First-principles data

Q: What does PET-OMat-S (machine-learned potential) give for a Va$_{\mathrm{Ta}}^{0}$ center (site 2 of 2) in trigonal VTaNbC$_{3}$ (P3m1) (pure-element reservoirs, 48-atom supercell)?
A: The defect formation energy is 3.73 eV.

Q: What does PBEsol give for rhombohedral CaSnN₂ (R3̄m, no. 166)?
A: The elastic Debye temperature is 568.6 K.

Q: What does PBEsol give for the (100) surface of YTaGe (P4/nmm) (4.0 Å film)?
A: The surface energy is 1.90 J/m².

Q: What does EAM (force field) give for rhombohedral Ta$_{7}$Mo (R$\bar{3}$m)?
A: The shear modulus (Hill average) is 73.44 GPa, the Young's modulus (Hill average) is 196.3 GPa, the elastic constant C11 is 306.8 GPa, the elastic constant C12 is 152.8 GPa, the elastic constant C13 is 140.3 GPa and the elastic constant C33 is 317.5 GPa.

Q: What does N12 give for InAl3As2Sb2 (Cm)?
A: The volume is 26.7 Å³ per atom.

Task: estimate the r2SCAN result for tetragonal Pd$_{4}$Au$_{3}$Al (I4/mmm).
Answer: energy of formation -0.38 eV per atom

Task: estimate the PBEsol+DMFT result for the (100) surface of RhCo2Ni (I4/mmm) (3.6 Å film).
Answer: largest lasting moment of a d shell in the paramagnet 1.614 μB, largest instantaneous moment of a d shell 1.898 μB and mass enhancement of the quasiparticles 4.497

Task: estimate the r2SCAN result for a Co$_{\mathrm{Si}}^{0}$ center in tetragonal MnCoSi$_{2}$ (P4/mmm) (32-atom supercell).
Answer: density of states within about 0.4 eV of the Fermi level 0.367 states/eV per atom, spin polarisation near the Fermi level -18.81 %, net spin moment of the cell 2.103 μB and largest spin moment on one atom 2.065 μB

Q: What does r2SCAN give for rhombohedral Ge$_{7}$Si$_{5}$C$_{2}$ (R3m)?
A: The lattice constant a is 3.738 Å and the lattice constant c is 64.77 Å.

Q: What does r2SCAN give for triclinic La$_{6}$Bi$_{2}$AsTe$_{3}$ (P$\bar{1}$)?
A: The lattice constant a is 4.584 Å, the lattice constant b is 9.234 Å and the lattice constant c is 10.29 Å.

Q: What does vdW-DF3-opt1 give for a Pd$_{\mathrm{As}}^{0}$ center in tetragonal Pd$_{4}$Cu$_{3}$As (I4/mmm) (pure-element reservoirs, 32-atom supercell) (remark: doubtful: it includes the strain energy of another functional's geometry)?
A: The defect formation energy is 0.21 eV.

Task: estimate the HSE06 result for a (010)-oriented orthorhombic In$_{2}$Te surface (Cmcm) (6.5 Å thin film).
Answer: calculated band gap 0.00 eV